Sc3Ge in P42/n
functional: r²SCAN
density: 3.93 g/cm³